crystal	space group	case	functional	unit-cell parameter a [Å]	lattice parameter c [Å]	density [g/cm3]	mean nearest-neighbour (NN) spacing [Å]	shortest Zn–neighbor distance in the first coordination shell [Å]	longest Zn–X distance (X = first-shell neighbor) [Å]
ordered Hg0.5Zn0.5S	No. 156	at 3 GPa	r2SCAN	3.905	19.70	6.320	2.364	2.285	2.362